Calculated properties

1. Fe2V4N (No. 227): DFT (r2SCAN) magnetisation 0.62 T, spin polarisation at Fermi level 37 %
2. VSi2O6 (Pbca): r2SCAN+U magnetisation 0.11 T
3. Ga2IrTi3 (No. 123): DFT (r2SCAN) magnetisation 0.014 T, spin polarisation at Fermi level 3 %
4. BiGa2Sr5 (No. 140): DFT (r2SCAN) magnetisation 0.093 T, spin polarisation at Fermi level 40 %
5. VSc2MgO6 (No. 1): r2SCAN+U magnetisation 0.11 T
6. Fe5MnW2B2 (No. 127): DFT (r2SCAN) magnetisation 0.095 T, spin polarisation at Fermi level -8 %
7. InCo2Y3 (No. 123): DFT (r2SCAN) magnetisation 0.11 T, spin polarisation at Fermi level 11 %
8. Mn8O13F3 (No. 1): r2SCAN+U magnetisation 1.34 T, spin polarisation at Fermi level 100 %